DFT results

r2SCAN gives Sc2WOs3 in P-3m1 a density ρ of 14.76 g/cm^3, an E_compound − E_competing phases of -7 meV atom⁻¹, an E_coh per atom of 7.12 eV atom⁻¹ and a density of states at the Fermi energy of 0.16 per eV per atom.